First-principles data

Crystal, Case, Method, Remark, ²⁹Si A-tensor principal component of least magnitude [MHz], Middle principal silicon-29 HFC value by magnitude [MHz], ²⁹Si A-tensor eigenvalue of greatest magnitude [MHz]
4H-SiC, "complex of Si-site vanadium and C-site B, 4H polytype, charge -1, spin 1/2, on the quasi-cubic site of C and the quasi-cubic site of Si, about Cs symmetry, nucleus: Si with 4 C at 1.86 to 1.89 Å, 3.11 Å from the atom with the most spin, mean of 2 alike", hybrid DFT (HSE06), a mean over unlike nuclei or directions; sensitive to the k-mesh; the isotropic part lacks core polarization, -29.1, -29.4, -33.8